- PbBrI [#156], 2D sheet, 4 layers: rev-vdW-DF2 (remark: doubtful) electron affinity 4.99 eV
- WGeSi [Cm], Sb substituting for Ge (site 3 of 5), 20% Sb: r2SCAN lattice constant a 8.116 Å, lattice constant b 4.678 Å, lattice constant c 12.35 Å, mean distance from the doped site to its 10 nearest neighbours 2.740 Å, change in volume per atom 3.759 %
- ScInO3 [#12]: TPSS (remark: doubtful: it includes the strain energy of another functional's geometry) energy of formation -2.55 eV/atom
- CoNiSi2 [#4], neutral Ni antisite on the Co site, 32-atom cell: PBE mean outward shift of the defect site's first shell of neighbours 0.006 Å, largest shift of a host atom 0.038 Å